Calculated properties

Formula & Symmetry & Case & Method & Remark & Result & experiment \\
\hline
thortveitite-type In2Ge2O7 & C2/m, no. 12 & - & r2SCAN & - & maximum distance from In to its first-shell neighbors 2.231 Å & - \\
Al3ScInN5 & R3m, no. 160 & - & MN15-L & - & hole eff. mass (directional harmonic avg.) 0.714 m_e & - \\
ZnCs2O2 & Ibam, no. 72 & - & HSE06 & - & calculated E_g^dir 3.458 eV & - \\
In5AsSb4 & I-4m2, no. 119 & - & HSE06 & - & calculated E_g^dir 0.178 eV & - \\
Ge3Si6C & Cm & -3% uniaxial strain along [001] & r2SCAN & - & ΔE vs. the undeformed cell 11.36 meV/atom; longitudinal stress in uniaxial tension (+) or compression (−) -6.460 GPa & - \\
Mn4Ni3Co & Im-3m, no. 229 & - & r2SCAN & - & volume per atom 12 Å^3/atom & - \\
ZnMo4GeC2 & P-6m2, no. 187 & - & r2SCAN & - & volume per atom 13 Å^3/atom & - \\
Ge3Se4O2 & P1, no. 1 & -2.4% (010) biaxial strain & r2SCAN & - & static dielectric constant κ 11 & - \\
Ga2S2Se & I41md, no. 109 & - & PET-OMAD-S (machine-learned potential) & - & elastic constant C44 22.15 GPa; largest normal-mode wavenumber at the simulation cell's Brillouin-zone center 379.9 1/cm; Poisson's ratio (Voigt–Reuss–Hill average) 0.207; longitudinal wave velocity of the polycrystalline aggregate 3.712 km s⁻¹; transverse elastic wave velocity in the polycrystal 2.256 km s⁻¹; elastic-constant Debye temperature T_D 255.6 K & - \\
AlAgPtRu & F-43m, no. 216 & - & TM & - & volume per atom 15 Å^3/atom & - \\
TiO2 & Pna21, no. 33 & uniaxially strained by +2% along [010] & HSE06+BSE & - & E_b^exc of the direct-exciton ground state 0.997 eV; photon energy of the first optically allowed exciton resonance 3.934 eV; index of refraction n at a wavelength of 589 nm accounting for electron-hole attraction 1.942 & unstrained TiO2 (phase not stated): refractive index = 2.7 (in the visible); unstrained TiO2 (rutile, P42/mnm): exciton binding energy = 4 meV (1.6 K, approximate, 1s exciton peak below main edge, wavelength-modulated optical absorption) \\
Ga2Ti6C & P4/mmm, no. 123 & - & r2SCAN & - & unit cell dimension a 4.127 Å; c 7.979 Å; ρ 5.359 g/cm^3; mean nearest-neighbour distance 2.413 Å; shortest C–neighbor distance in the first coordination shell 2.064 Å; maximum distance from C to its first-shell neighbors 2.113 Å & - \\
AsSeCl & P3m1, no. 156 & +3% (0001) biaxial strain & r²SCAN+D4 & - & volume per atom 25 Å^3/atom & - \\
ZnBa2Si & Amm2, no. 38 & - & PBEsol & doubtful & room-temperature resistivity 239 μΩ cm & - \\
Ba6Bi3IBr2 & C2/m & on the lattice of Sr6Bi3IBr2 & HSE06 & - & calculated E_g^dir 1.169 eV & - \\
Mg5CdS2Se2Te2 & P1 & - & r2SCAN & - & calculated bandgap energy 2.3 eV & - \\